DFT results

formula	case	theory	result
Si(100)-(2×1), with one OH and one H on each dimer, and every OH on the same side of the row	recoil ejection of H from the surface, kick along the outward normal to the H atom, which has 1 H-Si bond to the surface and lies 0.64 Å below the highest atom, 1.18 nm² cell at 0 K, one trajectory after a recoil of 3.692 eV	r2SCAN molecular dynamics	attractive force drawing H back to the surface after 2.14 fs 2.85 eV/Å; attractive force drawing H back to the surface after 4.92 fs 2.33 eV/Å; attractive force drawing H back to the surface after 9.04 fs 0.80 eV/Å; attractive force drawing H back to the surface after 14.85 fs 0.34 eV/Å
initially bare β-Si3N4(10-10), then modified (added HF: 0.8 per nm²)	recoil ejection of H from the surface, kick along the outward normal to the H atom, which has 1 H-N bond to the surface and lies 1.33 Å below the highest atom, 1.32 nm² cell at 0 K, one trajectory after a recoil of 4.832 eV	r2SCAN molecular dynamics	attractive force drawing H back to the surface after 1.9 fs 5.13 eV/Å; attractive force drawing H back to the surface after 4.7 fs 4.30 eV/Å; attractive force drawing H back to the surface after 12.92 fs -0.01 eV/Å; attractive force drawing H back to the surface after 22.79 fs 0.03 eV/Å